First-principles data

At the DFT-PBEsol level, Hf2ZrRu3Ge2Si in Amm2 (remark: doubtful: the cell and its end members may not have kept one structure) shows an energy of mixing ΔE_mix (reference states: Hf3Ru3Ge2Si and Zr3Ru3Ge2Si, both in space group P-62m) of 0.032 meV per atom.